DFT results

Ga2AlP2Sb (space group P3m1) was studied in PET-MAD-S 1.6 (machine-learned potential), where its shear modulus (Hill average) equals 39.46 GPa, its Young's modulus (Hill average) equals 98.93 GPa, its elastic constant C11 equals 122.4 GPa, its elastic constant C12 equals 39.37 GPa, its elastic constant C13 equals 34.46 GPa and its elastic constant C33 equals 141.7 GPa.
Within MACE-MPA-0 (machine-learned potential), Sn₄ZnTe₅ (space group I4/mmm) is found to have a shear modulus (Hill average) of 18.78 GPa, a Young's modulus (Hill average) of 48.09 GPa, an elastic constant C11 of 56.34 GPa, an elastic constant C12 of 31.74 GPa, an elastic constant C13 of 15.90 GPa and an elastic constant C33 of 90.65 GPa.
Sr2CdTeO6 (space group C2/m) was studied in SevenNet-0+D3(BJ) (machine-learned potential), where its shear modulus (Hill average) equals 32.30 GPa, its Young's modulus (Hill average) equals 88.55 GPa, its Poisson's ratio (Hill average) equals 0.371, its longitudinal speed of sound in a polycrystal equals 5.083 km/s, its transverse speed of sound in a polycrystal equals 2.305 km/s and its elastic Debye temperature equals 321.3 K.
YTaAg₂Cu₈ (space group R3m) was studied in SevenNet-l3i5 (machine-learned potential), where its shear modulus (Hill average) equals 36.77 GPa, its Young's modulus (Hill average) equals 100.8 GPa, its elastic constant C11 equals 188.1 GPa, its elastic constant C12 equals 109.6 GPa, its elastic constant C13 equals 99.26 GPa and its elastic constant C33 equals 185.2 GPa.
cubic BaPbO₃ (space group Pm3̄m) was studied in DFT-LDA, where its shear modulus (Hill average) equals 71.90 GPa, its Young's modulus (Hill average) equals 181.8 GPa, its elastic constant C11 equals 253.8 GPa, its elastic constant C12 equals 65.86 GPa, its elastic constant C44 equals 60.05 GPa and its Poisson's ratio (Hill average) equals 0.264.
CuTaO₃ (space group R3̄c) was studied in vdW-DF-C09, where its shear modulus (Hill average) equals 71.20 GPa, its Young's modulus (Hill average) equals 194.1 GPa, its highest zone-centre vibration of the computed cell equals 843.9 cm⁻¹, its Poisson's ratio (Hill average) equals 0.363, its longitudinal speed of sound in a polycrystal equals 6.121 km/s and its transverse speed of sound in a polycrystal equals 2.841 km/s.
Ga₃As₂Sb (space group I4̄m2) was studied in r2SCAN meta-GGA, where its shear modulus (Hill average) equals 42.04 GPa, its Young's modulus (Hill average) equals 103.7 GPa, its elastic constant C11 equals 128.2 GPa, its elastic constant C12 equals 21.02 GPa and its elastic constant C13 equals 44.85 GPa.
InGaNAs (space group R3m) was studied in PET-OMat-S (machine-learned potential), where its shear modulus (Hill average) equals 40.86 GPa, its Young's modulus (Hill average) equals 104.7 GPa, its elastic constant C11 equals 149.6 GPa, its elastic constant C12 equals 50.68 GPa, its elastic constant C13 equals 37.66 GPa and its elastic constant C33 equals 167.6 GPa.
Within GGA-PBE, GaAlN2 (space group P3m1) is found to have a shear modulus (Hill average) of 111.6 GPa, a Young's modulus (Hill average) of 277.6 GPa, an elastic constant C11 of 343.8 GPa, an elastic constant C12 of 115.3 GPa and an elastic constant C13 of 85.80 GPa.
Within GGA-PBE, InGa₂N₃ (space group P6₃mc) is found to have a shear modulus (Hill average) of 78.54 GPa, a Young's modulus (Hill average) of 200.1 GPa, an elastic constant C11 of 255.5 GPa, an elastic constant C12 of 95.66 GPa and an elastic constant C13 of 79.77 GPa.
Within PET-OMAD-S (machine-learned potential), TaWVP3 (space group Cm) is found to have a shear modulus (Hill average) of 123.7 GPa, a Young's modulus (Hill average) of 308.8 GPa, a Poisson's ratio (Hill average) of 0.249, a longitudinal speed of sound in a polycrystal of 6.115 km/s, a transverse speed of sound in a polycrystal of 3.537 km/s and an elastic Debye temperature of 482.2 K.
Na₆PBi (space group P6̄m2) was studied in GGA-PBEsol (remark: doubtful), where its shear modulus (Hill average) equals 9.87 GPa, its Young's modulus (Hill average) equals 25.71 GPa, its elastic constant C11 equals 37.25 GPa, its elastic constant C12 equals 23.32 GPa, its elastic constant C13 equals 5.36 GPa and its elastic constant C33 equals 52.86 GPa.
HfNbN₂ (space group P4/mmm) was studied in MACE-MPA-0 (machine-learned potential), where its shear modulus (Hill average) equals 93.86 GPa, its Young's modulus (Hill average) equals 254.5 GPa, its elastic constant C11 equals 416.9 GPa, its elastic constant C12 equals 292.3 GPa, its elastic constant C13 equals 169.5 GPa and its elastic constant C33 equals 546.1 GPa.
Al₄PAs₃ (space group P4̄m2) was studied in PET-MAD-S 1.6 (machine-learned potential), where its shear modulus (Hill average) equals 41.57 GPa, its Young's modulus (Hill average) equals 104.2 GPa, its elastic constant C11 equals 134.1 GPa, its elastic constant C12 equals 25.16 GPa, its elastic constant C13 equals 51.84 GPa and its elastic constant C33 equals 107.3 GPa.
GaPO₄ (space group I4̄) was studied in MACE-MPA-0 (machine-learned potential), where its shear modulus (Hill average) equals 20.73 GPa, its Young's modulus (Hill average) equals 48.22 GPa, its elastic constant C11 equals 59.95 GPa, its elastic constant C12 equals -12.17 GPa, its elastic constant C13 equals 18.20 GPa and its elastic constant C33 equals 53.28 GPa.
LuTaO₄ (space group I4̄m2) was studied in GGA-PBE (remark: doubtful), where its shear modulus (Hill average) equals 28.41 GPa, its Young's modulus (Hill average) equals 80.68 GPa and its Poisson's ratio (Hill average) equals 0.420.